r²SCAN+D3(BJ) run on YMoN3 (Pmc2_1, No. 26), (010) slab, 11.8 Å film finished: theoretical band gap = 1.5 eV
PBEsol run on La2PtAl6Si4 (R-3m, No. 166) finished: density of states within about 0.4 eV of the Fermi level = 0.300 states/eV per atom, shear modulus (Hill average) = 47.10 GPa, Young's modulus (Hill average) = 120.1 GPa, elastic constant C11 = 159.3 GPa, elastic constant C12 = 54.52 GPa, elastic constant C13 = 55.92 GPa
SOGGA run on Mg2LaPt (Cmcm) finished: formation energy = -0.6 eV per atom
rVV10 run on Sb6Se2Te7 (Cm), neutral Sb vacancy (site 3 of 6), 45-atom cell finished: theoretical gap between filled and empty levels = 0.000 eV
HSE03 run on LaAuGaAl2 (Imm2), (100) surface, 6.5 Å film (remark: doubtful) finished: density of states within about 0.2 eV of the Fermi level = 0.408 states/eV per atom
rMS-RPBEl run on IrAl3 (P6_3/mmc, No. 194), (0001) slab, 3.9 Å film finished: density of states within about 0.2 eV of the Fermi level = 1.499 states/eV per atom
HSE06 run on YAu3 (Pmmn, No. 59), Zn atom occupying an Au lattice site (site 1 of 2), 1 in 24 finished: density of states within about 0.4 eV of the Fermi level = 0.305 states/eV per atom
PBEsol run on TaVMo8Si6 (C2, No. 5), neutral Si vacancy defect (next to 8 Mo, 1 Ta and 1 V), 32-atom cell finished: density of states within about 0.4 eV of the Fermi level = 0.652 states/eV per atom
HSE06 run on PtAu3 (Pmm2, No. 25), Zn atom occupying a Pt lattice site, 1 in 8 finished: density of states within about 0.4 eV of the Fermi level = 0.290 states/eV per atom
r2SCAN run on HfZr4CN4 (Imm2, No. 44) finished: formation energy = -1.8 eV per atom
HISS run on NbW2 (Cmmm, No. 65), (010) slab, 13.5 Å film finished: work function = 4.7 eV
PBEsol run on CsCl-type MgTb, Mn atom occupying a Mg lattice site, 12.5% Mn finished: lattice constant a = 3.713 Å, mean distance from the doped site to its 8 nearest neighbours = 3.105 Å, change in volume per atom = -3.984 %
r²SCAN+rVV10 run on VSe2, I substituting for Se in a sheet, 12.5% I (remark: doubtful: the moment doesn't fit the electron count, so bands are partly filled on this k-mesh) finished: net spin moment of the cell = 3.944 μB, largest spin moment on one atom = 1.118 μB
EV93 run on HfZrRuCo (F-43m, No. 216) finished: density of states within about 0.2 eV of the Fermi level = 0.484 states/eV per atom, mean Fermi velocity = 4.420 10⁵ m/s, spin polarisation near the Fermi level = 54.66 %, largest spin moment on one atom = 1.186 μB
PBEsol run on ZrS (P4/nmm) finished: density of states within about 0.4 eV of the Fermi level = 0.598 states/eV per atom
MACE-MPA-0 (machine-learned potential) run on CoCu3 (C2/m), (010) surface, 6.1 Å film finished: surface energy = 1.7 J/m²
PBEsol run on B-Ta2O5 (C2/c), Ga substituting for Ta, 25% Ga finished: net spin moment of the cell = 2 μB, largest spin moment on one atom = 0.750 μB
PBEsol run on RhPtCu6 (P4/mmm, No. 123), Ni atom occupying a Rh lattice site, 1 in 4 finished: density of states within about 0.4 eV of the Fermi level = 0.690 states/eV per atom
r2SCAN run on CaVB4 (P6/mmm, No. 191), neutral B vacancy defect, 24-atom cell, from the pure elements finished: formation energy = 2.9 eV
PBEsol run on Fe3IrSi4 (R3, No. 146), Al atom occupying a Si lattice site (next to 6 Fe, 1 Ir and 6 Si), 1 in 16 finished: substitution energy = 0.4 eV
PBEsol run on HfTi3Mn2 (P4/mmm, No. 123) finished: volume = 15 Å³ per atom
HSE06 run on ZrPS (P4/nmm, No. 129), (100) slab, 3.6 Å film finished: theoretical band gap = 0.0 eV
PBEsol run on Ca5Ir2Bi (Fmmm) finished: density of states within about 0.4 eV of the Fermi level = 0.427 states/eV per atom
PBEsol run on MgPb2S3 (P-3m1) finished: elastic Debye temperature = 262.7 K